When orthorhombic NaAuS in No. 63 is calculated with PBEsol, the formation energy is -0.63 eV/atom. We ran LDA on trigonal Ca3Ag2Zn2P4 in No. 164 (remark: doubtful: it includes the strain energy of another functional's geometry) and found that its formation energy is -0.74 eV/atom. When monoclinic ordered Na1.5Li0.5SrSe2 in No. 8 is calculated with PBEsol, the formation energy is -1.46 eV/atom. We ran PBEsol on SrCu5 in F-43m and found that its formation energy is 0.08 eV/atom. We ran PET-OMAD-S (machine-learned potential) on orthorhombic ordered MoSi0.5Ge0.5 in No. 47 and found that its formation energy is 0.02 eV/atom. We ran r2SCAN+rVV10 on rhombohedral ordered GaAsS0.5Te2.5 in No. 160 and found that its formation energy is -0.14 eV/atom. We ran PET-OMat-S (machine-learned potential) on rhombohedral YScIn2N4 in No. 160 and found that its formation energy is -0.79 eV/atom. When RbCa2TaO5 in Immm is calculated with PBEsol, the formation energy is -2.88 eV/atom. We ran MACE-MPA-0 (machine-learned potential) on tetragonal ScRh2NiB in No. 123 and found that its formation energy is -0.69 eV/atom. When triclinic ordered InAl0.5Ga0.5BP3 in No. 1 is calculated with SCAN+rVV10 (remark: doubtful: it includes the strain energy of another functional's geometry), the formation energy is -0.27 eV/atom. When tetragonal RhCd2 in No. 123 is calculated with MACE-MPA-0 (machine-learned potential), the formation energy is -0.16 eV/atom. We ran LDA on monoclinic Mg2Zn4S2Te3Se in No. 5 and found that its formation energy is -0.69 eV/atom. When rhombohedral Li2BaMg2Ga2 in No. 166 is calculated with r2SCAN, the formation energy is -0.27 eV/atom. When tetragonal ordered InAs0.8Sb0.2 in No. 119 is calculated with PBEsol, the formation energy is -0.16 eV/atom. When monoclinic ordered PbSnSeS0.5Te0.5 in No. 8 is calculated with MACE-MPA-0 (machine-learned potential), the formation energy is -0.45 eV/atom. We ran PBEsol on orthorhombic CsRbHgGeSe4 in No. 23 and found that its formation energy is -0.70 eV/atom. When cubic Hf2RuAu in No. 225 is calculated with LDA, the formation energy is -0.49 eV/atom. When CsTlCaBrI3 in Imm2 is calculated with LDA, the formation energy is -1.64 eV/atom. We ran PET-OMat-S (machine-learned potential) on tetragonal Y3Ru2Pt in No. 123 and found that its formation energy is -0.61 eV/atom. We ran MACE-MPA-0 (machine-learned potential) on rhombohedral Ir3Ni in No. 166 and found that its formation energy is 0.03 eV/atom. We ran HSE06 on rhombohedral ordered Cd0.75Mg0.25S0.5Se0.5 in No. 160 and found that its formation energy is -0.94 eV/atom. When triclinic ordered CaZn0.75Hg0.25As in No. 1 is calculated with HSE06, the formation energy is -0.83 eV/atom. We ran MACE-MPA-0 (machine-learned potential) on orthorhombic W3Al5 in No. 47 and found that its formation energy is 0.01 eV/atom. When MoB2 in Pmmn is calculated with MACE-MPA-0 (machine-learned potential), the formation energy is -0.35 eV/atom. In experiments on MoB2 (hexagonal, P6/mmm), the formation enthalpy is -96.3 kJ/mol (298 K). We ran r2SCAN on rhombohedral ordered Cd0.75Hg0.25SbAs in No. 160 and found that its formation energy is 0.10 eV/atom. When Na3SeO4F in P-43m is calculated with MS2 (remark: doubtful: it includes the strain energy of another functional's geometry), the formation energy is -1.64 eV/atom. We ran SevenNet-l3i5 (machine-learned potential) on V2WMo2 in R-3m and found that its formation energy is -0.11 eV/atom. When monoclinic La4YSi2O12 in No. 8 is calculated with HSE06, the formation energy is -3.16 eV/atom. When monoclinic ScHfTi2N4 in No. 10 is calculated with r2SCAN, the formation energy is -2.00 eV/atom. We ran rev-vdW-DF2 on LaPtGe2Sn in I4mm and found that its formation energy is -0.62 eV/atom. We ran SevenNet-l3i5 (machine-learned potential) on ZnSiO3 ilmenite and found that its formation energy is -2.12 eV/atom. In experiments on ZnSiO3 (phase not stated), the formation enthalpy is -1263 kJ/mol (298 K). We ran PBEsol on tetragonal ReSn4 in No. 139 and found that its formation energy is 0.20 eV/atom.